clean m-ZrO₂ (001) surface, etch step *OH + *OH → *O + H2O(g) (H2O forming from OH and a neighbouring OH; once the site has reacted with 2 HF), 1.07 nm² surface cell; r²SCAN+rVV10 (remark: the surface is metastable, as it has a lower form); O-H distance at the transition state (a bond that the reaction forms): 0.97 Å; scissile O–H bond length in the transition structure: 2.29 Å; O···Zr distance in the TS, shorter of the two bonds that break: 2.27 Å; O···Zr distance in the TS, longer of the two bonds that break: 3.12 Å